Computed values

1. LaBiRu2O6 (R3), neutral Ru vacancy (site 2 of 2), 30-atom cell: HSE (remark: doubtful: the average over energy may be far from the value at the Fermi level itself, and can even change the other way) average DOS within approximately ±0.4 eV of the Fermi level 0.484 states/eV per atom
2. BaAu3Ga2 (P6/mmm), In substituting for Au, 1 in 18: r²SCAN average DOS within approximately ±0.4 eV of the Fermi level 0.402 states/eV per atom
3. Ba2CuGa3Al4 (P-4m2), neutral Ba vacancy, 30-atom cell: HSE average DOS within approximately ±0.4 eV of the Fermi level 0.323 states/eV per atom
4. tetragonal Ag2YSi2 (I4/mmm, no. 139), neutral silicon-on-silver antisite (SiAg), periodic cell with 25 atoms: HSE average DOS within approximately ±0.4 eV of the Fermi level 0.243 states/eV per atom